Within r²SCAN+rVV10, chromium manganese selenide (CrMnSe<sub>4</sub>) in C2/m, no. 12 is found to have a magnetic moment per atom of 0.88 μB/atom.
Within r²SCAN+D3(BJ), C<sub>14</sub>H<sub>16</sub>Cu<sub>2</sub>N<sub>8</sub>S<sub>4</sub> in P-1, no. 2 (at 2 GPa) (remark: without LO-TO splitting) is found to have a highest-frequency Γ mode without LO–TO splitting of 3593 cm^-1.
TaSi<sub>3</sub>CGe<sub>3</sub> in P3m1, no. 156 was studied in PET-OMAD-S (machine-learned potential), where its arithmetic mean of the Voigt and Reuss shear moduli equals 43.93 GPa, its Young's modulus (Voigt–Reuss–Hill average) equals 115.1 GPa, its c<sub>11</sub> equals 170.1 GPa, its c<sub>12</sub> equals 85.23 GPa, its c<sub>13</sub> equals 52.37 GPa and its c<sub>33</sub> equals 187.7 GPa.
Within WC, the W-Pd-Au compound WPd<sub>6</sub>Au<sub>2</sub> in C2/m, no. 12 is found to have a N(E) within ~0.2 eV of E<sub>F</sub> of 0.775 states/eV per atom.